SevenNet-l3i5 (machine-learned potential) gives As₂CrMn [Pnnm] a formation energy of -0.26 eV per atom.
DFT (PBEsol) predicts that Al₂Ga₂N₃Sb [P3m1] has a density of states within about 0.2 eV of the Fermi level of 0.171 states/eV per atom.